DFT results

DFT (r2SCAN) predicts that the (11-20) face of trigonal ordered Mg₀.₅Cd₀.₂₅Zn₀.₂₅Se [P3m1, #156] (6.3 Å thick film) has an ionization energy of 6.12 eV.

DFT-PBEsol gives the (110) face of cubic cesium sodium scandium hydride (Cs₂NaScH₆) [Fm-3m, #225] (6.3 Å thick film) an ionization energy of 4.63 eV.

N12-SX predicts that the (010) surface of AgZnGaSe3 [Cm] (4.0 Å film) (remark: doubtful: this k-mesh is coarse for a metal) has an ionization energy of 5.94 eV.

r2SCAN+SOC gives the (110) face of cubic HgF₂ (3.9 Å thick film) an ionization energy of 7.75 eV.

DFT (r2SCAN) predicts that the (110) face of monoclinic SrAsH [P2₁/m, #11] (15.8 Å thick film) has an ionization energy of 3.74 eV.

DFT (r2SCAN) predicts that the (0001) face of rhombohedral lanthanum lutetium oxide (LaLuO₃) [R-3, #148] (10.2 Å thick film) has an ionization energy of 2.66 eV.

vdW-DF3-opt1 gives the (110) surface of Rb2TeO2F4 [C2/m] (20.7 Å film) an ionization energy of 5.86 eV.

DFT-PBEsol predicts that the (010) face of monoclinic bismuth aluminum telluride (BiAlTe₃) [P2₁/m, #11] (16.6 Å thick film) has an ionization energy of 5.15 eV.

HSEsol predicts that a sheet of HfSHBr (remark: doubtful) has an ionization energy of 7.23 eV.

DFT (LDA) gives a sheet of Pd2Se3 [Cmcm] (3 layers) an ionization energy of 4.88 eV.

hybrid DFT (HSE06) predicts that the (110) face of monoclinic ZnMoO₄ (10.8 Å thick film) has an ionization energy of 9.19 eV.

DFT-PBEsol predicts that the (11-20) face of trigonal K₆O₂Se [P-31m, #162] (13.8 Å thick film) has an ionization energy of 2.11 eV.

MS-PBEl gives the (010) face of monoclinic Ag₄SiSe₄ [Cm, #8] (17.6 Å thick film) an ionization energy of 5.39 eV.

DFT (LDA) gives a 2D sheet of platinum selenide (PtSe₂) an ionization energy of 6.08 eV.

DFT-PBEsol gives the (110) face of tetragonal sodium silver carbide (NaAgC₂) [P4/mmm, #123] (10.5 Å thick film) an ionization energy of 5.31 eV.

HISS gives the (100) face of tetragonal ordered InP₀.₄As₀.₆ [I-4m2, #119] (4.2 Å thick film) an ionization energy of 5.77 eV.